{"compound": "lanthanum palladium telluride LaPdTe", "space_group": "P-6m2, No. 187", "method": "r2SCAN meta-GGA", "formation energy [eV/atom]": -1.29}
{"compound": "lead tungsten fluoride PbWF6", "space_group": "R-3, No. 148", "method": "DFT (PBEsol)", "formation energy [eV/atom]": -2.25}
{"compound": "Ta2O5", "space_group": "C2/m", "measured": "Ta2O5 (phase not stated): formation enthalpy -486 kcal/mol, or -3.011 eV/atom (298 K)", "method": "DFT (PBEsol)", "remark": "doubtful: a label or description may not fit the structure that was computed", "formation energy [eV/atom]": -2.71}
{"compound": "Sr3Sc2O5Se", "space_group": "P4/mmm, No. 123", "method": "r2SCAN+D3(BJ)-ATM", "formation energy [eV/atom]": -3.32}
{"compound": "ordered Ba2Sb0.5As0.5", "space_group": "P4/mmm, No. 123", "method": "r2SCAN meta-GGA", "formation energy [eV/atom]": -1.09}
{"compound": "ordered PdGe0.4Si0.6", "space_group": "P4/mmm, No. 123", "method": "r2SCAN+rVV10", "formation energy [eV/atom]": -0.23}
{"compound": "Mg6GaAl", "space_group": "P4/mmm", "method": "DFT (PBEsol)", "formation energy [eV/atom]": -0.04}
{"compound": "lutetium zirconium sulfide Lu2Zr2S7", "space_group": "Fd-3m, No. 227", "method": "DFT-LDA", "formation energy [eV/atom]": -1.66}
{"compound": "Ta-Au compound TaAu", "space_group": "Pmmn, No. 59", "method": "HSE06 hybrid DFT", "remark": "doubtful: it includes the strain energy of another functional's geometry", "formation energy [eV/atom]": -0.12}
{"compound": "ordered Hf0.5Ti0.5Ge", "space_group": "P2/m, No. 10", "method": "PET-OMat-S (machine-learned potential)", "formation energy [eV/atom]": -0.47}
{"compound": "Pb5S4Te", "space_group": "R-3m", "method": "HSE06 hybrid DFT", "formation energy [eV/atom]": -0.54}
{"compound": "Zn5S3Te2", "space_group": "I-4m2", "method": "r2SCAN meta-GGA", "formation energy [eV/atom]": -0.77}
{"compound": "silver copper titanium selenide Ag2Cu2TiSe4", "space_group": "I-42m, No. 121", "method": "MS-PBEl", "remark": "doubtful: it includes the strain energy of another functional's geometry", "formation energy [eV/atom]": -0.43}
{"compound": "LaIn2O4I", "space_group": "P4/mmm, No. 123", "method": "AM05", "formation energy [eV/atom]": -1.80}
{"compound": "MgCu2GeTe4", "space_group": "I-42m, No. 121", "method": "PET-OMat-S (machine-learned potential)", "formation energy [eV/atom]": -0.28}
{"compound": "Y-Ru-Ni-Zn compound Y2RuNiZn", "space_group": "Imm2, No. 44", "method": "r2SCAN+rVV10", "formation energy [eV/atom]": -0.42}
{"compound": "tantalum palladium silicide TaPdSi", "space_group": "Pnma, No. 62", "method": "MS1", "remark": "doubtful: it includes the strain energy of another functional's geometry", "formation energy [eV/atom]": -0.58}
{"compound": "sodium aluminum sulfide NaAlS2", "space_group": "P-3m1, No. 164", "method": "r2SCAN meta-GGA", "formation energy [eV/atom]": -1.39}
{"compound": "RbC2O2", "space_group": "C2/m, No. 12", "method": "AM05", "remark": "doubtful: it includes the strain energy of another functional's geometry", "formation energy [eV/atom]": -1.05}
{"compound": "Cu4SiGeTe6", "space_group": "Cm, No. 8", "method": "DFT (PBEsol)", "formation energy [eV/atom]": -0.05}
{"compound": "PbCd3SeTe3", "space_group": "Pmm2, No. 25", "method": "HSE06 hybrid DFT", "formation energy [eV/atom]": -0.52}
{"compound": "Hf3TiCN3", "space_group": "P4/mmm", "method": "r2SCAN meta-GGA", "formation energy [eV/atom]": -1.72}
{"compound": "barium zinc hydride Ba2ZnH6", "space_group": "P-3m1, No. 164", "method": "RPA@r2SCAN", "formation energy [eV/atom]": -0.43}
{"compound": "calcium silver bismuth oxide CaAgBiO4", "space_group": "I-4, No. 82", "method": "MACE-MPA-0 (machine-learned potential)", "formation energy [eV/atom]": -1.28}
{"compound": "ordered Sn0.25Si0.5Ge0.25", "space_group": "Imm2, No. 44", "method": "r2SCAN meta-GGA", "formation energy [eV/atom]": 0.13}
{"compound": "calcium palladium germanide Ca2PdGe", "space_group": "Amm2, No. 38", "method": "PET-MAD-S 1.6 (machine-learned potential)", "formation energy [eV/atom]": -0.73}
{"compound": "magnesium indium selenide MgIn2Se4", "space_group": "I-42m, No. 121", "method": "r2SCAN meta-GGA", "formation energy [eV/atom]": -0.92}
{"compound": "cobalt aluminum germanide Co5Al4Ge", "space_group": "P4/mmm, No. 123", "method": "BEEF-vdW", "formation energy [eV/atom]": -0.48}
{"compound": "IrCd2", "space_group": "Fm-3m", "method": "r2SCAN meta-GGA", "formation energy [eV/atom]": 0.26}
{"compound": "CaB2ZrO6", "space_group": "R-3c, No. 167", "method": "r2SCAN+rVV10", "formation energy [eV/atom]": -3.20}
{"compound": "MgTi2Zn", "space_group": "P4mm", "method": "MACE-MPA-0 (machine-learned potential)", "remark": "doubtful: it relaxed to a cell whose proportions differ from the given one's by over 8%", "formation energy [eV/atom]": -0.08}
{"compound": "La4TeSe3S2", "space_group": "Pm, No. 6", "method": "PET-OMat-S+D3(BJ) (machine-learned potential)", "formation energy [eV/atom]": -1.87}